Calculated properties

With MACE-MPA-0 (machine-learned potential), we obtain for the Cd5S2SeTe2(010) surface in #8 (6.5 Å thick layer) an E_surf of 0.24 J m⁻². With r²SCAN, we obtain for the YInV2O8(100) surface in #119 (7.0 Å thick layer) an E_surf of 0.60 J m⁻². Calculations on the rubidium tetrabromoaurate(001) surface in #14 (13.1 Å thick layer) with PBEsol yield an E_surf of 0.08 J m⁻². With HSE06, we obtain for the RuRh8(100) surface in #139 (12.0 Å thick layer) (remark: doubtful: it includes the strain energy of another functional's geometry) an E_surf of 2.60 J m⁻². With r²SCAN, we obtain for the Sr2PdCuAs2(11-20) surface in #187 (4.2 Å thick layer) an E_surf of 0.96 J m⁻². With PBEsol, we obtain for the KNaSmNbO5(100) surface in #129 (11.3 Å thick layer) an E_surf of 0.75 J m⁻². With PET-MAD-S 1.6 (machine-learned potential), we obtain for the (11-20) surface of NbCu2 in P6/mmm (10.6 Å film) an E_surf of 2.26 J m⁻². Calculations on the tetragonal zirconium trialuminide(100) surface (4.0 Å thick layer) with PBEsol yield an E_surf of 1.87 J m⁻². With PBEsol, we obtain for the V8W(101) surface in #139 (11.3 Å thick layer) an E_surf of 2.93 J m⁻². Calculations on the triiron boride(010) surface in #62 (9.8 Å thick layer) with r²SCAN (remark: doubtful) yield an E_surf of 2.99 J m⁻². Calculations on the (110) surface of IrIn2 in Fm-3m (4.5 Å film) with PBEsol yield an E_surf of 1.13 J m⁻². With vdW-DF-cx, we obtain for the BaSrCdPBi(100) surface in #36 (4.6 Å thick layer) (remark: doubtful: it includes the strain energy of another functional's geometry) an E_surf of 0.82 J m⁻². Calculations on the cesium aluminum chloride(100) surface in #62 (17.5 Å thick layer) with PET-OMat-S (machine-learned potential) yield an E_surf of 0.07 J m⁻². Calculations on the SmTlSe2(11-20) surface in #166 (4.2 Å thick layer) with PBEsol+SOC yield an E_surf of 0.49 J m⁻². Calculations on the RbNbCl6(11-20) surface in #166 (19.2 Å thick layer) with LDA (remark: doubtful: it includes the strain energy of another functional's geometry) yield an E_surf of 0.06 J m⁻². Calculations on the BaPdGe3(100) surface in #107 (6.8 Å thick layer) with r²SCAN yield an E_surf of 0.75 J m⁻². Calculations on the TiAuAl(11-20) surface in #187 (10.9 Å thick layer) with HSE06 (remark: doubtful: it includes the strain energy of another functional's geometry) yield an E_surf of 1.80 J m⁻². With PBEsol, we obtain for the InSn(11-20) surface in #187 (19.4 Å thick layer) (remark: doubtful: the cells may differ in a second way, such as a distortion that only some of them made, so their differences needn't come from the stated change) an E_surf of 0.57 J m⁻². Calculations on the (10-10) surface of LaRhSn in P-62m (6.4 Å film) with PBEsol yield an E_surf of 1.19 J m⁻². Calculations on the Ti3Pd7(100) surface in #12 (20.6 Å thick layer) with PET-OMAD-S (machine-learned potential) yield an E_surf of 2.01 J m⁻². Calculations on the (010) surface of RuIrCo4 in Amm2 (5.2 Å film) with PBEsol yield an E_surf of 3.15 J m⁻². Calculations on the V2MoCr(110) surface in #225 (10.5 Å thick layer) with MS0 (remark: doubtful: it includes the strain energy of another functional's geometry) yield an E_surf of 3.03 J m⁻². Calculations on the Sc3As2S(010) surface in #71 (10.7 Å thick layer) with r2SCAN+rVV10 yield an E_surf of 0.85 J m⁻². Calculations on the KZrSe2F(010) surface in #11 (7.7 Å thick layer) with HSE06 yield an E_surf of 0.41 J m⁻². Calculations on the NaSO4(001) surface in #2 (17.3 Å thick layer) with LDA (remark: doubtful: it includes the strain energy of another functional's geometry) yield an E_surf of 0.35 J m⁻². Calculations on the titanium monosilicide(100) surface in #65 (16.2 Å thick layer) with PBEsol yield an E_surf of 1.74 J m⁻². Calculations on the La5AuSn2(010) surface in #55 (12.8 Å thick layer) with BEEF-vdW (remark: doubtful: it includes the strain energy of another functional's geometry) yield an E_surf of 0.93 J m⁻². Calculations on the Ba2PN3(001) surface in #2 (18.8 Å thick layer) with r²SCAN yield an E_surf of 0.86 J m⁻². Calculations on the PdPtGe(10-10) surface in #186 (10.6 Å thick layer) with HSE06 (remark: doubtful: it includes the strain energy of another functional's geometry) yield an E_surf of 1.77 J m⁻². With AM05, we obtain for the (11-20) surface of BaSr2Mg2In2 in R-3m (10.4 Å film) (remark: doubtful: it includes the strain energy of another functional's geometry) an E_surf of 0.70 J m⁻². Calculations on the (100) surface of Ta3Pd in Cmmm (6.9 Å film) with r²SCAN yield an E_surf of 2.78 J m⁻². Calculations on the HfPdGa2(100) surface in #62 (13.0 Å thick layer) with HSE06 (remark: doubtful: it includes the strain energy of another functional's geometry) yield an E_surf of 1.88 J m⁻².